K2Ni3Se4 (Fddd) by r²SCAN => volume 23 Å³ per atom
CuS3O9 (Cc) by r²SCAN => volume 14 Å³ per atom